At the DFT-r2SCAN level, rhombohedral Ag$_{3}$Ga$_{2}$Al$_{6}$ [R-3m] shows an absorption of a small sphere in water (400 to 700 nm) of 4.5 μm²/μm³ and an absorption of a small sphere in water (700 to 1350 nm) of 1.1 μm²/μm³.
At the DFT-r2SCAN level, rhombohedral PdHf$_{3}$S$_{6}$ [R-3] shows an absorption of a small sphere in water (400 to 700 nm) of 13 μm²/μm³ and an absorption of a small sphere in water (700 to 1350 nm) of 6.2 μm²/μm³.
At the DFT-r2SCAN level, ScNi2Cu [I4/mmm] shows an absorption of a small sphere in water (400 to 700 nm) of 16 μm²/μm³ and an absorption of a small sphere in water (700 to 1350 nm) of 3.6 μm²/μm³.
According to DFT-r2SCAN, tetragonal La$_{2}$Pt$_{6}$SiB [I4mm] has an absorption of a small sphere in water (400 to 700 nm) of 14 μm²/μm³ and an absorption of a small sphere in water (700 to 1350 nm) of 3.8 μm²/μm³.
According to DFT-r2SCAN, monoclinic Pd$_{2}$Pt$_{3}$Au [C2/m] has an absorption of a small sphere in water (400 to 700 nm) of 14 μm²/μm³ and an absorption of a small sphere in water (700 to 1350 nm) of 2.4 μm²/μm³.
According to DFT-r2SCAN, tetragonal Pt$_{6}$AuAl [P4/mmm] has an absorption of a small sphere in water (400 to 700 nm) of 15 μm²/μm³ and an absorption of a small sphere in water (700 to 1350 nm) of 3.7 μm²/μm³.
At the DFT-r2SCAN level, MnCoRuZn [F-43m] shows an absorption of a small sphere in water (400 to 700 nm) of 10 μm²/μm³ and an absorption of a small sphere in water (700 to 1350 nm) of 3.6 μm²/μm³.
According to DFT-r2SCAN, hexagonal LaFe$_{2}$Ni$_{3}$ [P6/mmm] has an absorption of a small sphere in water (400 to 700 nm) of 13 μm²/μm³ and an absorption of a small sphere in water (700 to 1350 nm) of 4.5 μm²/μm³.